Computed values

| crystal | symmetry | system | functional | result |
|---|---|---|---|---|
| ZrTi3Ge2 | I4mm | (100) surface, 3.7 Å film | HSE06 | workfunction 3.6 eV |
| Hf₄Co₂CuRh | P4/mmm | - | r2SCAN | spin polarisation in the vicinity of the Fermi level 18.58 %; largest on-site spin moment 1.553 μ_B; ΔH_mix relative to Hf₂CoRh (P4/mmm) and Hf₂CoCu (P4/mmm) -44.34 meV per atom |
| SnGeSeTe | R3m | (010) surface, 4.2 Å film | HSE06 | computed min. direct gap 1.412 eV |
| CrTi₃C₂N₂ | P4mm | - | TM | near-Fermi-level density of states (DOS, window half-width ≈ 0.4 eV) 0.239 states/eV per atom; largest on-site spin moment 2.210 μ_B |